Computed values

AlAs (F-43m), recoiling As atom, bonded to 4 Al, 144-atom cell at 0 K, kicked about 3° off [100], 52° from pointing at a bonded neighbour, on a line that passes 1.9 Å from the Al atom 4.3 Å ahead, one trajectory after a recoil of 13.1 eV
functional: r2SCAN molecular dynamics
kinetic energy of the primary knock-on atom at 62.31 fs: 3.12 eV
kinetic energy of the primary knock-on atom at 89.66 fs: 0.88 eV
kinetic energy of the primary knock-on atom at 133.49 fs: 0.04 eV
kinetic energy of the primary knock-on atom at 201.67 fs: 0.02 eV
kinetic energy of the primary knock-on atom at 303.93 fs: 0.19 eV

aluminium fluoride, struck Al lattice atom, α-AlF3 structure, struck atom bonded to 6 F, 176-atom cell, T = 0 K, recoil along [0.3 0.7 -1 0.59] (four-index hexagonal axes), 9° off the nearest bond vector, passing 0.3 Å from the F atom 1.8 Å ahead, one 67.5 eV recoil run
functional: r2SCAN molecular dynamics
kinetic energy of the primary knock-on atom at 406.86 fs: 0.12 eV
kinetic energy of the primary knock-on atom at 609.67 fs: 0.19 eV

InGaAs2, struck Ga lattice atom, single 11.9 eV PKA trajectory in CuAu-ordered zinc blende, 144-atom cell, T = 0 K, struck atom bonded to 4 As, kick [0.33 -1 -0.5] at 25° from the nearest bond, line passing 1.0 Å from the As atom 2.3 Å ahead
functional: r2SCAN molecular dynamics
kinetic energy of the primary knock-on atom at 654.13 fs: 0.20 eV
kinetic energy of the primary knock-on atom at 976.63 fs: 0.14 eV

antimony(III) telluride, struck Sb lattice atom, tetradymite structure, recoiling atom with 6 Te bonds, 140-atom supercell, 0 K, at the r2SCAN+rVV10 lattice, PKA moving along [-1 0.13 0.87 0.07], 18° from the nearest bond, trajectory line 0.9 Å from the Te atom 2.8 Å ahead, single trajectory, PKA energy 32.6 eV
functional: r2SCAN molecular dynamics
kinetic energy of the primary knock-on atom at 76.83 fs: 3.04 eV
kinetic energy of the primary knock-on atom at 114.05 fs: 0.44 eV
kinetic energy of the primary knock-on atom at 171.54 fs: 0.12 eV
kinetic energy of the primary knock-on atom at 257.06 fs: 0.36 eV
kinetic energy of the primary knock-on atom at 384.06 fs: 0.65 eV
kinetic energy of the primary knock-on atom at 579.06 fs: 0.28 eV

gallium(III) nitride (P6_3mc, hexagonal), struck N lattice atom, wurtzite (B4), 4-fold coordinated by Ga, 192-atom box at 0 K, initial momentum tilted about 3° from [11-20] and 38° from the bond vector toward a neighbor, with the N atom 3.2 Å ahead lying 0.2 Å off the recoil axis, one simulation with 15.7 eV transferred to the struck atom
functional: r2SCAN molecular dynamics
kinetic energy of the primary knock-on atom at 293.84 fs: 0.20 eV

SiO2, recoiling O atom, α-quartz structure, bonded to 2 Si, 180-atom cell at 0 K, kicked about 3° off the line of one of its bonds, towards that neighbour, 3° from pointing at a bonded neighbour, 71° from the c axis, on a line that passes 0.1 Å from the Si atom 1.6 Å ahead, one trajectory after a recoil of 51.4 eV
functional: r2SCAN molecular dynamics
remark: the pseudopotentials are a few % off in the closest collision
kinetic energy of the primary knock-on atom at 2.72 fs: 25.24 eV
kinetic energy of the primary knock-on atom at 3.69 fs: 5.83 eV
kinetic energy of the primary knock-on atom at 5.55 fs: 3.71 eV
kinetic energy of the primary knock-on atom at 8.31 fs: 7.67 eV
kinetic energy of the primary knock-on atom at 12.57 fs: 9.21 eV
kinetic energy of the primary knock-on atom at 18.77 fs: 4.13 eV

molybdenum disulphide, struck Mo lattice atom, 2H, 6-fold S-coordinated PKA, 150 atoms, T = 0 K, r2SCAN+rVV10 lattice constants, PKA direction [-1 0.52 0.48 0.11] at 36° to a bond, impact parameter 0.9 Å on the Mo atom 3.0 Å ahead, one run, E_PKA = 32.6 eV
functional: r2SCAN molecular dynamics
kinetic energy of the primary knock-on atom at 69.84 fs: 0.96 eV
kinetic energy of the primary knock-on atom at 102.45 fs: 0.49 eV
kinetic energy of the primary knock-on atom at 152.5 fs: 1.47 eV
kinetic energy of the primary knock-on atom at 226.63 fs: 0.37 eV
kinetic energy of the primary knock-on atom at 340.13 fs: 0.22 eV
kinetic energy of the primary knock-on atom at 510.38 fs: 0.06 eV

Si2N2O, recoiling Si atom, sinoite structure, axes c < b < a, bonded to 3 N and 1 O, 200-atom cell at 0 K, kicked along [-1 -0.34 0.94], 36° from pointing at a bonded neighbour, on a line that passes 0.9 Å from the N atom 3.8 Å ahead, one trajectory after a recoil of 32.6 eV
functional: r2SCAN molecular dynamics
kinetic energy of the primary knock-on atom at 3.76 fs: 25.14 eV
kinetic energy of the primary knock-on atom at 5.31 fs: 20.05 eV
kinetic energy of the primary knock-on atom at 7.89 fs: 15.86 eV
kinetic energy of the primary knock-on atom at 10.9 fs: 13.52 eV
kinetic energy of the primary knock-on atom at 16.58 fs: 11.04 eV
kinetic energy of the primary knock-on atom at 24.26 fs: 8.94 eV